Computed values

| formula | space group | case | theory | result |
|---|---|---|---|---|
| orthorhombic Na2SnHBr5 | Cmc2_1 | - | r2SCAN+rVV10 | tin 5s occupation number per atom 2.0; mean energy of the filled tin 5s states measured from the valence band edge -4.97 eV; tin 5p occupation number per atom 1.5; hydrogen 1s occupation number per atom 0.6; mean energy of the filled hydrogen 1s states measured from the valence band edge -6.20 eV; bromine 4p occupation number per atom 5.5 |
| triclinic C12H10BiCl3N2 | P-1 | - | r2SCAN+rVV10 | elastic constant C11 72.7 GPa; elastic constant C12 42.1 GPa; elastic constant C13 4.1 GPa; elastic constant C22 40.4 GPa; elastic constant C23 6.0 GPa; elastic constant C33 17.9 GPa |
| orthorhombic Ba6MgAl2 | Immm | - | DFT-r2SCAN | total magnetic moment per atom 0.16 Bohr magnetons per atom |
| K3TlPa2Se6 | C2/m | - | r2SCAN+rVV10 shifted to the HSE06 gap | n (λ = 589 nm, E at 31° to c) 2.23; refractive index at 589 nm for light polarized along b 2.44; refractive index at 589 nm in a direction 44° from the a axis 2.55 |
| orthorhombic Rh5Pt | Cmmm | - | DFT-r2SCAN | elastic constant C44 178 GPa; elastic constant C55 181 GPa; elastic constant C66 179 GPa |
| monoclinic LiCaI3 | P2_1/m | - | r2SCAN+rVV10 | bulk-to-shear modulus ratio 2.15; longitudinal elastic wave velocity (vl) 2.24 km/s; transverse wave speed cT 1.20 km/s; average acoustic velocity 1.34 km/s; θD 120 K; κ_min 0.23 W/(m·K) |
| monoclinic Ca2ZnFeSi4O12 | C2 | - | r2SCAN+U | volume per atom 11.2 Å³ per atom |
| tetragonal EuMg2H6 | P4/mmm | - | DFT-r2SCAN | mean atoms-in-molecules (AIM) basin volume for Eu 18.5 Å³; mean atoms-in-molecules (AIM) basin volume for Mg 6.1 Å³; mean atoms-in-molecules (AIM) basin volume for H 12.9 Å³ |
| tetragonal NiPd6Pt | P4/mmm | - | DFT-r2SCAN | total DOS at the Fermi energy calculated with SOC 1.30 per eV per atom |
| orthorhombic Ti2Ru5B4 | Pbam | ruthenium-99 Mössbauer spectra | DFT-r2SCAN | average Mössbauer isomer shift (IS) referenced to ruthenium metal -0.21 mm/s |
| MnCu2Zn8 | P-1 | - | DFT-r2SCAN | mean atoms-in-molecules (AIM) basin volume for Mn 12.6 Å³; mean atoms-in-molecules (AIM) basin volume for Cu 13.5 Å³; mean atoms-in-molecules (AIM) basin volume for Zn 13.5 Å³ |
| NbNi6Sb | Pmm2 | - | DFT-r2SCAN | mean atoms-in-molecules (AIM) basin volume for Nb 12.6 Å³; mean atoms-in-molecules (AIM) basin volume for Ni 11.6 Å³; mean atoms-in-molecules (AIM) basin volume for Sb 16.0 Å³ |
| triclinic C10H12I2N2 | P-1 | - | r2SCAN+rVV10 | hole eff. mass (19° from bc-plane normal) 2.1 m₀; hole effective mass at 16° from the b axis 23 m₀ |
| Tl4MnSc3Se8 | R-3m | - | r2SCAN+rVV10 | computed energy gap including spin-orbit interaction 0.00 eV |
| tetragonal Y5Pd4Ag | P4/mmm | - | DFT-r2SCAN | mean net atomic charge of Y from Bader analysis 1.64 e; mean net atomic charge of Pd from Bader analysis -1.69 e; mean net atomic charge of Ag from Bader analysis -1.44 e |
| tetragonal Ca5Cu3 | I4/mcm | - | DFT-r2SCAN | formation enthalpy -0.06 eV/atom |